Simulation summary

HSE06 gives AlZnCo2Rh2Ti2 [Pmmm] (remark: doubtful: it includes the strain energy of another functional's geometry) an energy relative to the P-4m2 order of 8.741 meV/atom.

PBEsol gives Hg4SSe2Te [I-42m] an energy relative to the P-4m2 order of 1.028 meV/atom.

r²SCAN predicts that Co2Mn2TiZr [Pc] (remark: doubtful: it includes the strain energy of another functional's geometry) has an energy relative to the P-4m2 order of 3.970 meV/atom.

HSE06 gives Cd4S2SeTe [C2] an energy relative to the P-4m2 order of -4.839 meV/atom.